According to PBE, the lanthanum yttrium lutetium oxide La2YLuO6 (space group Pm) (-1.2% [010] uniaxial strain) has a longest Y–X distance (X = first-shell neighbor) of 2.701 Å and a mean ε_trans of 0.459 %.
According to PBEsol, MgHgSe2 (space group R-3m) has a theoretical density of 7.259 g/cm^3, a nearest-neighbor distance averaged over all atoms of 2.773 Å, a lattice parameter a of 3.967 Å, a c-axis length of 19.28 Å and an average of the 6 shortest interatomic distances from the Hg site of 2.849 Å.
According to HSE06@PBE, the cadmium zinc mercury telluride Cd4ZnHgTe6 (space group Pm) (+2.25% [010] uniaxial strain) has a theoretical band gap of 1.1 eV.
At the PBE level, alpha-lithium aluminium oxide (-1.5% axial strain along [0001] at fixed cross-section) shows a lowest Γ-point phonon frequency excluding acoustic modes (imaginary reported as negative) of 254.6 cm⁻¹ and a mean electronic dielectric constant ε_∞ of 3.101.
At the RPBE level, the cadmium gallium nitride Cd3GaN (space group Pm-3m) shows an average DOS within approximately ±0.2 eV of the Fermi level of 0.623 states/eV per atom, a polycrystalline shear modulus in the Voigt-Reuss-Hill approximation of 13.50 GPa, a VRH Young's modulus of 37.49 GPa, an elastic stiffness coefficient c11 of 71.41 GPa, an elastic stiffness coefficient c12 of 48.77 GPa and an elastic stiffness coefficient c44 of 15.18 GPa.
According to PBEsol, the Sc-Hf-Ir compound ScHfIr4 (space group F-43m) has an average DOS within approximately ±0.2 eV of the Fermi level of 0.696 states/eV per atom.
According to r²SCAN, Si5GeN8 (space group Pm) has a theoretical band gap of 4.7 eV.
According to PBE, SrHgPCl (space group Pmm2) has a lowest Γ-point phonon frequency excluding acoustic modes (imaginary reported as negative) of 32.88 cm⁻¹.
At the PET-OMAD-S (machine-learned potential) level, PtCuOSe (space group R3m) ((10-10) in-plane biaxial strain of -1.5%) shows an average volume per atom of 14 Å^3/atom.
According to PBEsol, Nb4C3Si (space group P6_3/mmc) (-3% axial strain along [0001] at fixed cross-section) has an axial stress under uniaxial loading (tensile positive) of -11.96 GPa.
At the PBEsol level, the potassium indium tin oxide KInSn2O6 (space group P4/mmm) shows a theoretical density of 6.197 g/cm^3, a nearest-neighbor distance averaged over all atoms of 2.162 Å, a lattice parameter a of 4.040 Å, a c-axis length of 8.000 Å and an average of the 12 shortest interatomic distances from the In site of 2.692 Å.
According to PBEsol+D3, GaBNP (space group P-6m2) (+0.8% [11-20] uniaxial strain) has an average volume per atom of 15 Å^3/atom.